DFT results

- cubic La2O3 in Ia-3, no. 206: r2SCAN+rVV10 E_surf of the energetically most favourable (001) termination 1.444 J/m²
- Ca2Cu12Zn5 in R-3m, no. 166, face: (0 0 1): r2SCAN meta-GGA E_surf of the energetically most favourable (001) termination 1.00 J/m²
- Sc3OsC4 in Immm, no. 71, face: (0 0 1): DFT (PBEsol) E_surf of the energetically most favourable (001) termination 1.95 J/m², work function of the most stable (001) termination 2.23 eV
- Ca4Fe9O17 in C2, no. 5, face: (0 0 1): r2SCAN meta-GGA E_surf of the energetically most favourable (001) termination 1.05 J/m², work function of the most stable (001) termination 4.69 eV
- BaLaPd2Sb2 in P-3m1, no. 164, face: (0 0 1): r2SCAN meta-GGA E_surf of the energetically most favourable (001) termination 0.77 J/m², work function of the most stable (001) termination 2.79 eV
- Sr2Nb5O9 in P4/mmm, no. 123, face: (0 0 1): r2SCAN meta-GGA E_surf of the energetically most favourable (001) termination 0.92 J/m², work function of the most stable (001) termination 2.99 eV
- La6Ge3N2 in I4/mmm, no. 139: r2SCAN meta-GGA E_surf of the energetically most favourable (001) termination 0.539 J/m², work function of the most stable (001) termination 2.51 eV
- CuZn2GaTe4 in I-42m, face: (0 0 1): r2SCAN meta-GGA E_surf of the energetically most favourable (001) termination 0.39 J/m²
- stannite-type CuZn2InSe4, face: (0 0 1): r2SCAN+rVV10 E_surf of the energetically most favourable (001) termination 0.64 J/m²
- Mg2Zn in Fm-3m, no. 225: r2SCAN meta-GGA E_surf of the energetically most favourable (001) termination 0.591 J/m²
- SrCu2Ga in R-3m, face: (0 0 1): r2SCAN+rVV10 E_surf of the energetically most favourable (001) termination 0.55 J/m², work function of the most stable (001) termination 3.13 eV
- LaTa2Ge2 in I4/mmm, no. 139, face: (0 0 1): r2SCAN+rVV10 E_surf of the energetically most favourable (001) termination 0.94 J/m²